formula, space group, case, theory, minimum Bi–Bi separation [Å]
triclinic BiSi₁₅, "P1̄, triclinic", near configuration, DFT-r2SCAN, 2.924